DFT results

Q: What does r2SCAN meta-GGA give for Nb$_2$Be$_{17}$ (#166)?
A: The E$_f$ is -0.21 eV per atom.